{"formula": "PbBiPuO6", "sg": "P-31c", "xc": "r2SCAN", "CBM effective mass [m_0]": 18.00}
{"formula": "ordered Ta₂.₅Nb₂.₅Ir", "sg": "No. 12", "xc": "r2SCAN", "formation enthalpy [eV atom⁻¹]": -0.28}
{"formula": "TlHoGeBr₆", "sg": "No. 149", "xc": "r²SCAN+rVV10", "remark": "4f levels left out", "calculated minimum vertical gap between the valence and conduction bands [eV]": 3.68, "calculated fundamental gap including spin–orbit effects [eV]": 3.28, "calculated minimum vertical band gap in the presence of SOC [eV]": 3.44}
{"formula": "Ag₂PdP₂O₇", "sg": "No. 15", "xc": "r2SCAN", "elastic constant C11 [GPa]": 119, "elastic constant C12 [GPa]": 55.1, "elastic constant C13 [GPa]": 82.9, "elastic constant C22 [GPa]": 66.2, "elastic constant C23 [GPa]": 57.6, "elastic constant C33 [GPa]": 112}
{"formula": "BaPb4S5", "sg": "Immm", "xc": "r²SCAN shifted to the HSE06 gap + spin-orbit coupling", "refractive index extrapolated to infinite wavelength": 3.48, "optical permittivity ε_opt": 12.1, "index of refraction at 589 nm": 4.29, "birefringence Δn at long wavelengths": 0.204, "birefringence at 589 nm": 0.497, "E_onset (direct absorption, α = 1/μm) [eV]": 1.09}
{"formula": "InNpCl₅", "sg": "No. 15", "xc": "r²SCAN+U", "cell volume per atom [Å3/atom]": 34.6}
{"formula": "Sr3Au2Sn2", "sg": "C2/m", "xc": "r2SCAN", "remark": "metallic, and in good metals electrons carry most of the heat", "bulk/shear modulus ratio": 2.01, "P-wave velocity VP [km/s]": 3.20, "transverse sound velocity [km/s]": 1.75, "mean sound velocity vm [km/s]": 1.95, "θ_Debye [K]": 185, "lower limit of lattice thermal conductivity [W/(m K)]": 0.38}
{"formula": "TlBrCl₄", "sg": "No. 15", "xc": "r²SCAN+rVV10 shifted to the HSE06 gap", "refractive index extrapolated to infinite wavelength": 1.98, "optical permittivity ε_opt": 3.92, "index of refraction at 589 nm": 2.09, "birefringence Δn at long wavelengths": 0.468, "birefringence at 589 nm": 0.547, "E_onset (direct absorption, α = 1/μm) [eV]": 2.98}